Relaxed structures from a DFT study of an ordered monolayer of the aminosilane C22H49NSi (O-H* + R-SiMe2(NMe2) → O-SiMe2R* + HNMe2, R = octadecyl) on Si(111), with one OH on each top Si atom

They can include metastable forms, forms that only their symmetry keeps from distorting, and reference structures, such as a clean host or a free molecule. Many lattices were held, and may come from another functional. Learned potentials proposed many of the starting structures, and made any amorphous part.

A slab (40 C, 94 H, 5 O and 32 Si atoms), relaxed in rev-vdW-DF2 with the first 15 atoms held:
171
Lattice="-7.6874 6.6574 0 -5.7655 -3.3287 0 0 0 60" pbc="T T F"
H -3.844 -2.219 1
H -9.609 1.11 1
H -5.766 1.11 1
H -1.922 1.11 1
H -7.688 4.439 1
Si -3.844 -2.219 2.495
Si -9.609 1.11 2.495
Si -5.766 1.11 2.495
Si -1.922 1.11 2.495
Si -7.687 4.438 2.495
Si -7.687 0 3.28
Si -3.844 0 3.28
Si 0 0 3.28
Si -9.609 3.329 3.28
Si -5.766 3.329 3.28
Si -7.678 -0.04 5.636
Si -3.854 0.002 5.62
Si -9.644 3.319 5.631
Si -5.754 3.358 5.633
Si -5.756 -3.321 5.662
Si -7.684 2.208 6.286
Si -1.935 -1.111 6.389
Si -3.86 2.207 6.433
Si -5.734 -1.101 6.49
Si -11.547 2.226 6.537
Si -7.704 2.19 8.584
Si -1.958 -1.117 8.731
Si -3.881 2.172 8.797
Si -5.718 -1.077 8.886
Si -11.558 2.213 8.964
Si -9.553 1.068 9.49
Si -1.891 1.103 9.489
Si -7.785 4.339 9.478
Si -5.87 1.177 9.621
Si -11.481 4.464 9.77
O -9.229 0.949 11.143
O -8.142 3.96 11.098
O -1.751 1.019 11.159
O -6.201 1.446 11.229
H -8.903 4.471 11.447
O -11.209 4.59 11.431
H -8.701 1.714 11.459
H -2.245 1.689 11.668
H -7.227 5.482 12.266
H -3.66 0.446 12.424
H -3.719 2.254 12.45
H -0.441 0.295 12.657
Si -5.889 1.436 12.872
C -4.04 1.325 12.961
H -10.164 1.778 12.973
C -13.048 2.997 12.967
Si -11.451 3.923 12.975
H -9.065 3.17 13.153
H -6.246 3.884 13.205
H -6.63 -0.95 13.274
H -7.956 0.238 13.437
C -10.05 2.77 13.425
C -6.889 0.053 13.643
C -6.353 2.987 13.833
H -3.62 1.34 13.974
H -7.483 5.913 13.967
H -2.046 -0.319 14.077
H -7.412 2.942 14.138
H -4.556 -0.742 14.303
C -3.802 -1.532 14.425
H -10.06 2.656 14.522
H -6.765 0.06 14.74
H -4.43 3.339 14.774
C -2.475 -0.928 14.889
C -5.467 3.122 15.089
H -9.423 4.927 15.083
H -4.202 -2.187 15.23
H -6.274 5.093 15.497
H -6.711 -2.14 15.553
H -5.414 2.16 15.639
H -3.423 0.676 15.984
C -2.605 -0.056 16.138
C -5.907 4.22 16.067
H -9.685 1.665 16.328
C -1.324 0.708 16.474
H -6.767 3.869 16.673
H -0.535 -0.002 16.792
H -5.697 -0.245 16.88
H -2.922 -0.674 17
C -10.529 1.349 16.973
H -8.112 -0.876 17.222
H -11.563 3.208 17.401
C -7.292 -1.55 17.544
H -9.173 3.75 17.51
H -10.145 0.492 17.557
C -6.045 -0.713 17.822
C -10.883 2.501 17.918
H -5.219 -1.376 18.147
H -4.674 1.678 18.229
C -9.646 3.267 18.39
H -7.093 1.038 18.533
H -1.874 1.309 18.485
H -11.449 2.118 18.789
H -8.894 2.553 18.779
C -6.274 0.372 18.872
H -8.348 5.679 18.87
H -3.057 -1.667 19.107
C -5.032 1.21 19.166
H -4.212 0.544 19.5
C -9.929 4.326 19.453
H -9.404 0.264 19.635
H -6.634 -0.094 19.811
C -8.7 5.17 19.789
H -6.069 2.973 19.872
H -7.871 4.502 20.098
H -5.484 -2.397 20.231
C -5.268 2.291 20.222
H -10.309 3.836 20.371
H -2.102 0.203 20.587
C -4.019 3.106 20.553
C -1.254 -0.447 20.881
H -3.213 2.421 20.883
H -8.432 2.176 21.013
H -5.654 1.821 21.148
C -5.794 -2.908 21.163
H -10.841 1.508 21.311
H -12.63 3.097 21.445
H -4.491 -0.483 21.604
C -10.017 0.837 21.63
H -9.26 5.704 21.812
C -8.776 1.673 21.937
H -6.871 -1.22 21.984
H -7.948 1 22.236
C -6.018 -1.87 22.262
H -7.437 4.077 22.399
C -4.79 -1.003 22.535
H -4.605 3.676 22.558
H -9.836 3.381 22.738
H -3.935 -1.655 22.802
H -3.48 1.42 23.004
C -8.998 2.717 23.031
H -6.322 -2.382 23.195
C -7.762 3.565 23.325
H -5.854 0.684 23.375
C -5.005 0.026 23.645
H -6.922 2.899 23.607
H -12.193 2.641 23.802
C -3.772 0.882 23.927
H -9.328 2.212 23.96
H -8.825 5.26 24.145
H -2.917 0.223 24.174
H -8.239 -0.031 24.399
C -7.982 4.598 24.429
H -5.312 -0.494 24.573
C -6.75 5.451 24.726
H -4.843 2.534 24.825
H -5.908 4.79 25.011
C -3.976 1.887 25.06
H -11.183 4.546 25.215
C -8.518 -0.567 25.327
H -8.304 4.083 25.354
H -5.908 -2.855 25.549
H -7.652 -1.213 25.573
H -7.19 1.854 25.808
C -12.746 3.152 25.833
H -4.247 1.343 25.986
C -11.514 4.01 26.12
H -9.584 1.096 26.202
C -8.725 0.446 26.454
H -10.668 3.388 26.459
C -7.487 1.303 26.715
H -7.295 5.957 26.755
H -4.024 -1.897 26.901
H -6.63 0.677 27.013
H -9.012 -0.091 27.377
H -7.66 2.04 27.516

A slab (40 C, 94 H, 5 O and 32 Si atoms), relaxed in rev-vdW-DF2 with the first 15 atoms held:
171
Lattice="-7.6874 6.6574 0 -5.7655 -3.3287 0 0 0 60" pbc="T T F"
H -3.844 -2.219 1
H -9.609 1.11 1
H -5.766 1.11 1
H -1.922 1.11 1
H -7.688 4.439 1
Si -3.844 -2.219 2.495
Si -9.609 1.11 2.495
Si -5.766 1.11 2.495
Si -1.922 1.11 2.495
Si -7.687 4.438 2.495
Si -7.687 0 3.28
Si -3.844 0 3.28
Si 0 0 3.28
Si -9.609 3.329 3.28
Si -5.766 3.329 3.28
Si -5.778 -3.3 5.626
Si -3.85 -0.014 5.635
Si -9.579 3.327 5.64
Si -5.793 3.291 5.613
Si -7.684 0.021 5.675
Si -11.534 2.197 6.274
Si -1.913 -1.103 6.422
Si -3.86 2.21 6.386
Si -5.763 -1.095 6.498
Si -7.684 2.234 6.565
Si -11.505 2.192 8.57
Si -3.891 2.212 8.725
Si -1.891 -1.063 8.782
Si -5.733 -1.1 8.894
Si -7.668 2.283 9.012
Si -11.439 4.347 9.429
Si -9.653 1.086 9.508
Si -1.972 1.163 9.536
Si -7.617 4.616 9.634
Si -5.736 1.111 9.768
O -11.158 3.892 11.029
O -9.905 0.778 11.149
O -2.161 1.228 11.214
O -7.421 5.163 11.225
H -11.832 3.227 11.313
O -5.636 1.108 11.434
H -2.901 1.796 11.509
H -9.861 1.557 11.739
H -9.41 3.288 12.102
H -5.54 -1.966 12.307
H -7.837 2.422 12.28
H -3.924 -1.263 12.596
H -8.252 0.242 12.603
H -1.904 -0.11 12.84
C -8.529 3.134 12.752
Si -7.774 4.83 12.847
C -4.96 -1.285 12.949
Si -5.758 0.39 12.954
C -7.558 0.116 13.445
H -5.484 4.157 13.416
H -11.419 2.588 13.463
C -1.349 -0.667 13.607
H -8.87 2.735 13.717
H -7.645 -0.924 13.799
H -3.944 1.872 13.773
C -6.137 4.973 13.777
H -4.968 -1.701 13.971
C -4.852 1.45 14.234
H -9.755 5.39 14.19
H -0.883 0.061 14.289
H -7.891 0.776 14.26
H -5.476 2.317 14.506
H -7.223 3.023 15.199
H -3.7 -0.088 15.257
C -6.226 4.935 15.323
H -6.204 -0.612 15.421
C -4.465 0.667 15.513
H -10.993 1.363 15.739
H -12.244 2.611 15.712
H -8.273 4.338 15.717
C -7.254 3.921 15.84
C -5.65 -0.039 16.183
H -3.98 1.351 16.238
H -6.37 0.713 16.556
H -0.99 0.83 16.686
H -8.38 1.787 16.769
H -4.441 -1.645 17.004
C -5.309 -1.023 17.305
C -7.096 3.44 17.28
H -6.12 2.927 17.391
C -6.506 -1.932 17.606
C -8.236 2.479 17.625
H -9.183 3.049 17.7
H -7.395 -1.304 17.815
H -7.081 4.292 17.985
H -9.571 5.546 17.994
H -4.995 -0.484 18.22
H -9.322 0.055 18.154
H -13.082 3.144 18.586
C -0.548 0.411 18.756
H -7.096 1.072 18.808
C -1.746 -0.526 18.925
C -8.046 1.636 18.882
H -2.666 0.082 19.033
C -9.204 0.659 19.077
H -10.149 1.228 19.181
H -10.691 3.684 19.354
H -4.599 1.521 19.496
H -6.142 -2.363 19.699
H -7.944 2.287 19.772
H -8.41 4.559 20.009
C -9.321 5.178 20.115
H -8.115 -0.871 20.154
C -9.045 -0.281 20.268
C -10.54 4.27 20.282
H -3.76 -1.763 20.392
C -4.467 2.102 20.431
H -5.395 2.696 20.547
H -6.038 5.15 20.71
H -5.696 -0.355 20.858
H -9.176 5.767 21.043
H -8.914 0.311 21.195
H -9.523 2.697 21.37
H -3.415 0.529 21.479
C -10.434 3.316 21.473
C -4.328 1.142 21.609
C -11.649 2.404 21.64
C -5.536 0.226 21.788
H -12.56 3.021 21.76
H -6.448 0.842 21.915
H -7.11 3.256 22.067
H -6.778 -2.225 22.233
H -10.29 3.905 22.401
H -4.167 1.724 22.538
H -4.845 4.161 22.708
H -4.49 -1.352 22.835
C -5.761 4.772 22.823
C -5.398 -0.732 22.969
C -6.967 3.849 22.992
H -7.885 4.46 23.1
C -6.611 -1.64 23.159
H -7.518 -1.018 23.286
H -8.194 1.389 23.424
H -2.11 -0.741 23.605
H -11.381 2.025 23.755
H -5.227 -0.148 23.895
H -5.933 2.288 24.082
C -6.849 2.901 24.186
H -13.267 3.433 24.215
C -6.481 -2.595 24.346
C -8.059 1.984 24.35
H -8.974 2.6 24.443
C -1.937 -0.161 24.534
H -2.838 0.47 24.663
H -3.533 2.865 24.757
H -10.916 4.087 24.941
H -6.71 3.494 25.112
H -6.307 -2.01 25.27
H -7.05 0.417 25.456
C -7.963 1.038 25.546
H -8.616 4.893 25.585
C -9.186 0.13 25.684
H -10.094 0.757 25.749
C -9.511 5.532 25.714
C -10.749 4.651 25.879
H -3.951 -1.36 26.001
H -7.836 1.63 26.474
H -1.654 -0.55 26.646
H -2.464 1.879 26.847
H -4.242 1.869 26.941
C -3.357 2.524 26.89
H -9.787 3.01 26.948
H -11.558 3.047 27.127
C -10.657 3.678 27.053
H -9.073 -0.233 27.831
H -10.546 4.218 28.007

A slab (40 C, 94 H, 5 O and 32 Si atoms), relaxed in rev-vdW-DF2 with the first 15 atoms held:
171
Lattice="-7.6874 6.6574 0 -5.7655 -3.3287 0 0 0 60" pbc="T T F"
H -3.844 -2.219 1
H -9.609 1.11 1
H -5.766 1.11 1
H -1.922 1.11 1
H -7.688 4.439 1
Si -3.844 -2.219 2.495
Si -9.609 1.11 2.495
Si -5.766 1.11 2.495
Si -1.922 1.11 2.495
Si -7.687 4.438 2.495
Si -7.687 0 3.28
Si -3.844 0 3.28
Si 0 0 3.28
Si -9.609 3.329 3.28
Si -5.766 3.329 3.28
Si -7.714 0.012 5.617
Si -3.85 0.008 5.632
Si -9.608 3.315 5.632
Si -7.665 6.632 5.632
Si -5.754 3.34 5.671
Si -5.801 -1.117 6.33
Si -7.683 2.221 6.444
Si -9.61 5.538 6.375
Si -11.502 2.231 6.521
Si -3.83 2.217 6.475
Si -5.86 -1.117 8.647
Si -9.618 5.506 8.708
Si -7.697 2.213 8.814
Si -3.802 2.201 8.862
Si -11.49 2.261 8.933
Si -3.938 -2.085 9.512
Si -5.758 1.08 9.485
Si -7.681 4.445 9.532
Si -1.892 0.993 9.607
Si -9.556 1.075 9.73
O -4.233 -1.659 11.119
H -4.676 -0.781 11.216
O -1.761 0.643 11.23
O -5.596 0.926 11.174
O -7.694 4.379 11.215
O -9.327 0.916 11.38
H -6.421 0.873 11.695
H -7.848 5.233 11.665
H -9.893 3.89 11.934
H -11.377 2.924 12.022
H -7.774 -0.251 12.639
C -10.46 3.191 12.564
H -7.141 2.634 12.726
Si -1.759 0.703 12.896
Si -9.449 1.684 12.878
H -6.097 -0.619 13.158
H -12.897 3.071 13.193
C -7.157 -0.859 13.316
H -3.566 -0.879 13.288
H -4.212 0.764 13.284
C -7.794 2.266 13.532
H -10.751 3.731 13.478
C -3.376 0.144 13.656
H -5.522 3.64 13.672
H -8.384 5.196 13.662
C -8.12 6.265 13.652
H -8.03 3.149 14.149
C -4.567 3.937 14.14
H -7.244 1.561 14.168
H -7.423 -0.602 14.351
H -4.029 2.997 14.352
H -0.322 -0.079 14.706
H -5.244 -0.9 15.027
C -3.365 0.15 15.201
H -10.901 2.421 15.235
C -10.633 1.37 15.456
H -6.831 3.863 15.485
H -2.387 -0.18 15.599
H -3.491 1.188 15.56
C -4.482 -0.728 15.802
H -4.083 -1.731 16.053
H -9.726 1.418 16.09
C -6.038 4.071 16.221
H -7.117 -0.887 16.446
H -5.739 3.082 16.619
H -5.411 0.941 16.789
H -8.672 4.283 16.838
C -5.184 -0.12 17.016
H -12.577 2.62 16.978
C -6.669 4.909 17.335
C -6.495 -0.826 17.36
H -6.296 -1.876 17.654
H -3.48 2.606 17.723
C -8.026 4.324 17.74
H -4.513 -0.104 17.895
H -7.888 3.268 18.05
H -7.427 0.942 18.174
H -10.749 4.451 18.226
H -6 4.976 18.215
H -1.226 -0.528 18.544
C -7.3 -0.124 18.45
C -8.676 -0.747 18.673
C -8.772 5.073 18.843
H -2.793 1.509 18.926
H -5.669 2.642 19.068
C -10.134 4.447 19.148
H -6.731 -0.124 19.399
H -9.993 3.378 19.407
H -9.622 1.013 19.498
H -5.18 -2.154 19.615
C -9.486 -0.053 19.766
H -8.157 5.095 19.763
H -3.364 -0.452 20.021
C -5.085 2.634 20.008
C -3.219 -1.521 20.273
H -4.946 1.565 20.265
H -7.839 2.681 20.424
C -4.579 -2.165 20.544
H -8.907 -0.055 20.711
H -12.12 3.422 20.792
H -6.031 4.386 20.854
H -1.566 1.239 20.974
C -5.888 3.318 21.112
H -10.3 5.126 21.199
H -5.499 -0.418 21.432
C -7.248 2.67 21.36
H -7.102 1.599 21.608
C -5.368 -1.493 21.667
H -9.999 2.713 21.789
C -6.738 -2.127 21.909
H -0.841 0.125 22.136
H -5.301 3.312 22.052
H -8.19 4.413 22.23
H -3.723 1.264 22.354
C -8.046 3.342 22.475
H -4.778 -1.523 22.603
C -9.404 2.69 22.722
H -7.66 -0.39 22.811
C -7.525 -1.466 23.04
H -9.256 1.617 22.954
H -12.153 2.714 23.167
C -3.126 1.224 23.286
H -7.454 3.326 23.41
H -2.993 0.147 23.51
H -10.357 4.416 23.617
H -5.875 1.312 23.711
C -10.201 3.344 23.85
H -6.929 -1.501 23.971
C -11.55 2.675 24.095
H -4.037 2.96 24.206
H -11.389 1.598 24.301
C -3.913 1.88 24.421
H -8.531 6.071 24.487
C -5.286 1.251 24.647
H -9.605 3.321 24.782
H -5.163 0.17 24.855
H -8.023 1.349 25.02
H -4.794 -2.282 25.064
C -12.351 3.289 25.244
H -3.325 1.824 25.357
C -7.955 5.964 25.424
H -6.185 2.981 25.59
H -7.816 4.876 25.565
C -6.08 1.895 25.785
C -7.466 1.277 25.972
H -7.353 0.195 26.173
H -11.771 3.203 26.184
H -1.223 0.959 26.481
C -1.073 -0.128 26.592
H -2.068 -0.598 26.663
H -5.507 1.811 26.729
H -8.43 2.999 26.908
C -8.279 1.922 27.094
H -9.274 1.458 27.189
H -0.554 -0.295 27.55
H -7.767 1.826 28.065

A slab (10 H, 5 O and 30 Si atoms), relaxed in rev-vdW-DF2 with the first 15 atoms held:
45
Lattice="-7.6874 6.6574 0 -5.7655 -3.3287 0 0 0 60" pbc="T T F"
H -3.844 -2.219 1
H -9.609 1.11 1
H -5.766 1.11 1
H -1.922 1.11 1
H -7.688 4.439 1
Si -3.844 -2.219 2.495
Si -9.609 1.11 2.495
Si -5.766 1.11 2.495
Si -1.922 1.11 2.495
Si -7.687 4.438 2.495
Si -7.687 0 3.28
Si -3.844 0 3.28
Si 0 0 3.28
Si -9.609 3.329 3.28
Si -5.766 3.329 3.28
Si -5.765 -3.328 5.635
Si -7.688 0.001 5.636
Si -3.847 0 5.635
Si -9.611 3.328 5.636
Si -5.767 3.33 5.636
Si -5.767 -1.11 6.43
Si -1.921 -1.109 6.423
Si -11.531 2.22 6.433
Si -7.687 2.219 6.43
Si -3.844 2.219 6.425
Si -5.769 -1.14 8.792
Si -11.54 2.187 8.794
Si -7.694 2.186 8.793
Si -3.846 2.187 8.785
Si -9.614 5.515 8.783
Si -9.616 1.068 9.57
Si -5.765 1.073 9.571
Si -1.922 1.069 9.568
Si -11.533 4.4 9.57
Si -7.695 4.399 9.57
O -9.622 0.928 11.253
O -5.755 0.945 11.254
O -1.913 0.941 11.253
O -11.535 4.259 11.253
O -7.707 4.279 11.254
H -3.873 -1.559 11.75
H -7.685 -1.542 11.74
H -9.616 1.768 11.75
H -5.724 1.789 11.745
H -7.768 5.128 11.732

A slab (20 C, 48 H, 3 O and 19 Si atoms), relaxed in rev-vdW-DF2 with the first 9 atoms held:
90
Lattice="-5.7655 3.3287 0 -5.7655 -3.3287 0 0 0 60" pbc="T T F"
H -3.844 -2.219 1
H -5.766 1.11 1
H -1.922 1.11 1
Si -3.844 -2.219 2.495
Si -5.766 1.11 2.495
Si -1.922 1.11 2.495
Si -7.687 0 3.28
Si -3.844 0 3.28
Si 0 0 3.28
Si -5.764 -3.307 5.632
Si -7.664 -0.02 5.641
Si -3.866 -0.007 5.634
Si -9.614 -1.106 6.389
Si -1.925 -1.112 6.357
Si -5.753 -1.119 6.533
Si -9.615 -1.099 8.731
Si -7.689 2.216 8.684
Si -5.74 -1.124 8.956
Si -1.979 1.072 9.531
Si -5.781 1.169 9.548
Si -9.508 1.073 9.625
O -9.1 0.909 11.242
O -2.244 0.867 11.187
O -5.839 1.441 11.218
H -8.432 -1.705 11.64
H -6.75 1.552 11.56
H -6.158 -2.086 12.364
H -5.426 -0.461 12.483
C -5.441 -1.469 12.929
Si -9.526 1.061 12.862
H -4.3 1.981 12.934
H -2.277 -0.286 13.332
C -9.564 -0.654 13.637
C -2.419 -1.297 13.742
H -7.22 1.494 13.7
H -8.524 -1.016 13.779
H -5.815 -1.388 13.962
H -4.802 0.505 14.687
H -2.685 -1.203 14.81
H -5.585 2.972 14.835
C -4.551 2.61 14.983
C -4.604 1.183 15.536
H -9.857 -0.035 15.725
H -3.608 0.894 15.924
H -5.978 -1.104 15.95
H -6.643 1.325 16.238
C -5.675 0.929 16.6
C -5.831 -0.562 16.904
H -1.548 0.432 17.034
H -4.887 -0.958 17.326
H -7.931 -0.496 17.418
H -5.448 1.488 17.529
C -6.991 -0.914 17.832
C -7.147 -2.422 18.022
H -2.83 -1.467 18.161
H -6.195 -2.843 18.398
H -3.47 0.935 18.591
H -6.853 -0.426 18.816
C -2.516 0.517 18.967
C -2.661 -0.993 19.149
H -9.888 -0.034 19.294
H -7.471 1.917 19.519
H -4.744 -0.956 19.734
H -2.352 0.99 19.955
C -3.791 -1.382 20.1
C -9.712 0.438 20.281
H -5.422 1.402 20.45
H -8.759 0.011 20.65
H -6.028 -2.843 20.869
H -3.616 -0.912 21.088
C -10.841 0.059 21.238
C -5.235 1.881 21.431
H -6.672 -0.487 21.633
H -4.279 1.455 21.792
H -7.314 1.919 22.034
H -4.896 -2.792 22.221
C -6.354 1.508 22.402
C -6.495 0.002 22.611
H -2.179 0.979 22.747
H -5.535 -0.408 22.98
H -8.573 0.043 23.221
H -6.173 1.998 23.378
C -7.615 -0.385 23.577
C -7.766 -1.897 23.741
H -6.806 -2.32 24.093
H -4.09 1.436 24.368
H -7.424 0.077 24.565
C -3.12 1.029 24.699
H -3.222 -0.067 24.766
H -2.93 1.411 25.715

A slab (20 C, 48 H, 3 O and 19 Si atoms), relaxed in rev-vdW-DF2 with the first 9 atoms held:
90
Lattice="-5.7655 3.3287 0 -5.7655 -3.3287 0 0 0 60" pbc="T T F"
H -3.844 -2.219 1
H -5.766 1.11 1
H -1.922 1.11 1
Si -3.844 -2.219 2.495
Si -5.766 1.11 2.495
Si -1.922 1.11 2.495
Si -7.687 0 3.28
Si -3.844 0 3.28
Si 0 0 3.28
Si -7.675 0.003 5.64
Si -3.841 -0.004 5.623
Si -0.011 0.003 5.641
Si -5.747 -1.107 6.442
Si -3.843 2.217 6.386
Si -1.936 -1.109 6.45
Si -3.845 2.195 8.726
Si -5.732 -1.125 8.812
Si -1.951 -1.127 8.824
Si -7.68 -2.21 9.527
Si -5.768 1.112 9.539
Si -9.612 1.024 9.632
O -7.616 -2.181 11.213
O -5.817 1.122 11.229
O -9.625 0.702 11.265
H -7.738 -1.301 11.623
H -5.768 2.013 11.63
H -2.842 -0.124 12.68
H -4.603 0.005 12.787
Si -9.61 0.977 12.918
H -7.247 0.214 13.013
H -6.312 -2.786 13.172
C -3.727 -0.517 13.202
H -5.335 2.434 13.631
C -8.124 0.102 13.682
C -11.152 0.208 13.666
H -8.338 -0.982 13.769
H -3.634 -0.273 14.271
H -5.456 -2.843 14.733
H -5.825 -0.269 14.864
H -7.502 1.741 14.96
C -7.744 0.667 15.067
C -6.533 -0.045 15.681
H -8.607 0.617 15.76
H -6.84 -1.028 16.091
H -3.884 -0.094 16.208
H -5.59 1.778 16.343
C -5.786 0.764 16.745
C -4.452 0.123 17.132
H -1.688 0.232 17.283
H -4.632 -0.861 17.606
H -6.418 0.91 17.643
H -3.446 1.982 17.594
C -3.569 0.975 18.041
C -2.191 0.353 18.263
H -5.176 -2.903 18.413
H -2.312 -0.672 18.664
H -6.937 -1.143 18.801
H -4.069 1.136 19.016
C -7.055 -2.171 19.197
C -5.678 -2.802 19.395
H -8.661 0.607 19.552
H -5.8 2.823 19.774
H -4.671 -0.976 19.979
H -7.551 -2.057 20.181
C -4.781 -2.014 20.348
C -9.162 0.695 20.537
H -6.38 0.791 20.707
H -9.272 -0.342 20.909
H -2.399 -0.804 21.123
H -5.28 -1.927 21.333
C -8.272 1.487 21.494
C -6.888 0.871 21.689
H -4.118 0.932 21.878
H -6.998 -0.169 22.052
H -5.878 2.691 22.291
H -8.777 1.572 22.476
C -6.001 1.653 22.658
C -4.626 1.02 22.859
H -7.632 -2.242 22.986
H -4.751 -0.019 23.224
H -9.379 -0.495 23.471
H -6.512 1.738 23.636
C -3.726 1.79 23.825
C -2.344 1.155 23.982
H -2.463 0.112 24.328
H -7.052 -0.373 24.613
H -4.218 1.855 24.815
C -7.193 -1.416 24.94
H -6.198 -1.885 25.003
H -7.617 -1.39 25.957

A slab (20 C, 48 H, 3 O and 19 Si atoms), relaxed in rev-vdW-DF2 with the first 9 atoms held:
90
Lattice="-5.7655 3.3287 0 -5.7655 -3.3287 0 0 0 60" pbc="T T F"
H -3.844 -2.219 1
H -5.766 1.11 1
H -1.922 1.11 1
Si -3.844 -2.219 2.495
Si -5.766 1.11 2.495
Si -1.922 1.11 2.495
Si -7.687 0 3.28
Si -3.844 0 3.28
Si 0 0 3.28
Si -11.519 0.002 5.641
Si -7.688 -0.004 5.624
Si -3.853 0.003 5.641
Si -9.594 -1.109 6.449
Si -5.781 -1.107 6.443
Si -7.686 2.217 6.39
Si -7.683 2.195 8.732
Si -5.794 -1.127 8.812
Si -3.811 2.2 8.823
Si -3.848 -2.214 9.53
Si -5.759 1.109 9.541
Si -1.915 1.026 9.634
O -3.914 -2.199 11.216
O -5.708 1.114 11.231
O -1.897 0.716 11.268
H -3.828 -1.318 11.633
H -5.738 2.004 11.635
H -8.68 -0.124 12.705
H -6.919 0.003 12.809
Si -1.913 0.974 12.922
H -4.276 0.208 13.014
H -5.211 -2.803 13.184
C -7.794 -0.522 13.222
H -6.2 2.42 13.629
C -3.398 0.093 13.68
C -0.376 0.195 13.671
H -3.181 -0.992 13.757
H -7.883 -0.286 14.293
H -6.076 -2.863 14.74
H -5.684 -0.319 14.884
H -4.037 1.713 14.971
C -3.775 0.644 15.071
C -4.968 -0.092 15.693
H -2.906 0.608 15.758
H -4.641 -1.073 16.091
H -7.609 -0.17 16.246
H -5.916 1.718 16.381
C -5.71 0.701 16.772
C -7.036 0.05 17.166
H -9.8 0.16 17.324
H -6.847 -0.932 17.64
H -8.038 1.909 17.636
H -5.07 0.843 17.664
C -7.916 0.9 18.081
C -9.295 0.279 18.304
H -6.308 -2.981 18.468
H -9.174 -0.747 18.703
H -4.547 -1.217 18.844
H -7.413 1.058 19.055
C -4.426 -2.245 19.241
C -5.801 -2.876 19.448
H -2.814 0.535 19.608
H -5.677 2.75 19.83
H -6.805 -1.048 20.029
H -3.925 -2.129 20.222
C -6.695 -2.086 20.401
C -2.312 0.625 20.592
H -5.096 0.721 20.766
H -2.203 -0.412 20.966
H -9.077 -0.875 21.174
H -6.194 -1.996 21.385
C -3.202 1.417 21.548
C -4.585 0.8 21.746
H -7.354 0.859 21.946
H -4.473 -0.24 22.107
H -5.592 2.619 22.352
H -2.696 1.506 22.529
C -5.468 1.581 22.718
C -6.842 0.948 22.925
H -9.601 1.01 23.063
H -6.716 -0.089 23.292
H -2.088 -0.565 23.538
H -4.952 1.668 23.694
C -7.739 1.72 23.893
C -9.12 1.085 24.057
H -8.998 0.044 24.41
H -4.417 -0.441 24.678
H -7.243 1.787 24.881
C -4.27 -1.481 25.014
H -5.263 -1.954 25.086
H -3.841 -1.444 26.028
